formula, symmetry, functional, result
Cs2Te, Fm-3m, PET-OMat-S (machine-learned potential), v_L (polycrystal) 2.076 km/s; polycrystalline transverse sound velocity 1.076 km/s; Debye temperature (elastic) 91.10 K
Li4PbSe2I2, P4/mmm, PET-MAD-S 1.6 (machine-learned potential), lowest zone-center optical phonon frequency (negative if imaginary) 24.46 1/cm